Simulation summary

SiGe7 [P-4m2] (at 4 GPa) was studied in DFT-HSE06, where its volume per atom equals 21.5 Å^3/atom.
SrAsH [P2_1/m] was studied in SevenNet-0+D3(BJ) (machine-learned potential) (remark: doubtful: it relaxed to a cell whose proportions differ from the given one's by over 8%), where its volume per atom equals 22.0 Å^3/atom.
Ti2TaNi [P4/mmm] was studied in OFR2, where its volume per atom equals 15.3 Å^3/atom.
GaIn2PAs2 [I-4m2] was studied in DFT-PBEsol, where its volume per atom equals 25.3 Å^3/atom.